Computed values

- Sr2V5O9 (P4/mmm, no. 123): DFT-r2SCAN site magnetic moment (max.) 0.77 μ_B, magnetization 0.01 T, absolute spin polarisation at the Fermi level 29 %
- Mn9Co8NiAl18 (C2/m): DFT-r2SCAN site magnetic moment (max.) 2.94 μ_B, magnetization 0.59 T, absolute spin polarisation at the Fermi level 12 %, energy of the lowest non-ferromagnetic order relative to the ferromagnetic state 44 meV per magnetic atom
- CoGa2Se4 (P-3m1): r2SCAN+rVV10 (remark: the magnetic order is undecided) site magnetic moment (max.) 1.14 μ_B, magnetization 0.08 T, absolute spin polarisation at the Fermi level 100 %, energy of the lowest non-ferromagnetic order relative to the ferromagnetic state 0.0 meV per magnetic atom
- dicalcium manganate (I4/mmm, no. 139): DFT-r2SCAN site magnetic moment (max.) 2.36 μ_B, magnetization 0.00 T, energy of the lowest non-ferromagnetic order relative to the ferromagnetic state -87 meV per magnetic atom [lab value: ordered moment 2 μB (tetragonal, for Mn, 4.2 K)]